First-principles data

When Sn2In3Ba (space group C2/m) is calculated with DFT (r2SCAN), the unscreened plasma energy of free electrons is 3.36 eV, the least unscreened plasma energy over polarisations is 2.33 eV, the lowest plasmon is 10.94 eV, the plasmonic quality −ε1/ε2 at 633 nm is 0.15, the sunlight absorbed by an opaque piece is 38 % and the daylight through a 10 nm film is 17 %.